formula  system  theory  remark  log10 of the first-order rate constant for reaction of the adsorbed species, in s⁻¹, at 250 °C
amorphous SiO2 with 4.1 OH per nm², carrying the product of O-H* + RuCp2 → O-Ru(C5H5)* + CpH  reaction Ru(C5H5)* + H2 → RuH(C5H5)* + H* (with that H on an atom that held the fragment), lateral cell area 1.45 nm², under 10 Pa of gas  transition-state theory on rev-vdW-DF2//r2SCAN+rVV10  not checked against measurements; one patch of a glass that a learned potential made; the precursor's own reaction is doubtful; the slab has a lower form  4.7